First-principles data

PBEsol predicts that SrLaGa4 (I-4m2, no. 119) (remark: without LO-TO splitting) has a highest zone-center phonon of 227 cm⁻¹.